Relaxed structures from a DFT study of the reaction MoO2Cl2* → MoOCl2* + O* on Si-terminated tetragonal MoSi2(112) precovered with 5.6 I per nm²

They can include metastable forms and reference structures, such as a clean host or a free molecule. Learned potentials proposed many of the starting structures, and made any amorphous part.

A slab (I7Mo24Si60), relaxed in rev-vdW-DF2 with the first 48 atoms held:
91
Lattice="12.8556 0 0 -3.222 9.6417 0 0 0 25" pbc="T T F"
Si 3.178 3.18 6
Si 9.606 3.18 6
Si -0.039 6.394 6
Si 6.389 6.394 6
Si 3.172 9.608 6
Si 9.6 9.608 6
Si 5.609 2.397 6.673
Si 12.036 2.397 6.673
Si 2.392 5.611 6.673
Si 8.82 5.611 6.673
Si -0.825 8.825 6.673
Si 5.603 8.825 6.673
Mo 1.581 1.583 7.321
Mo 8.009 1.583 7.321
Mo 4.793 4.797 7.321
Mo 11.22 4.797 7.321
Mo 1.576 8.011 7.321
Mo 8.004 8.011 7.321
Si 3.982 0.769 7.968
Si 10.41 0.769 7.968
Si 0.765 3.983 7.968
Si 7.193 3.983 7.968
Si 3.977 7.197 7.968
Si 10.404 7.197 7.968
Si 3.196 3.199 8.641
Si 9.624 3.199 8.641
Si -0.02 6.413 8.641
Si 6.407 6.413 8.641
Si 3.191 9.627 8.641
Si 9.619 9.627 8.641
Mo 5.597 2.385 9.289
Mo 12.024 2.385 9.289
Mo 2.38 5.599 9.289
Mo 8.808 5.599 9.289
Mo -0.836 8.813 9.289
Mo 5.591 8.813 9.289
Si 1.57 1.571 9.937
Si 7.997 1.571 9.937
Si 4.781 4.785 9.937
Si 11.209 4.785 9.937
Si 1.564 7.999 9.937
Si 7.992 7.999 9.937
Si 4 0.787 10.609
Si 10.428 0.787 10.609
Si 0.784 4.001 10.609
Si 7.212 4.001 10.609
Si 3.995 7.215 10.609
Si 10.423 7.215 10.609
Mo -0.024 6.39 11.243
Mo 3.182 3.192 11.263
Mo 9.626 3.178 11.279
Mo 6.404 6.418 11.262
Mo 3.206 9.614 11.251
Mo 9.602 9.629 11.256
Si 2.366 5.62 11.847
Si 5.632 2.389 11.858
Si 11.971 2.438 11.864
Si 8.846 5.619 11.876
Si -0.851 8.821 11.893
Si 5.606 8.83 11.871
Si 1.733 1.522 12.589
Si 8.044 8.043 12.622
Si 8.02 1.558 12.734
Si 4.828 4.781 12.677
Si 1.588 8 12.725
Si 11.237 4.794 12.784
Mo 4.062 0.783 13.128
Mo 7.205 4.013 13.103
Mo 4.011 7.224 13.149
Mo 0.834 4.04 13.214
Mo -2.415 7.23 13.172
Mo 10.443 0.718 13.281
Si 9.502 3.382 13.837
Si 6.434 6.335 13.831
Si -0.004 6.352 13.797
Si 3.22 9.575 13.842
Si 3.27 3.074 13.859
Si -0.115 1.743 14.02
Si 2.776 5.427 14.279
Si 5.835 2.314 14.465
Si 8.829 5.703 14.524
Si -0.38 8.619 14.498
Si 5.745 8.602 14.487
Si 9.374 9.095 14.52
I 9.906 1.924 15.86
I 0.564 3.415 16.076
I 0.206 8.274 16.924
I 5.241 8.295 16.939
I 5.692 2.382 16.961
I 8.781 5.351 17.008
I 9.203 9.146 17.037
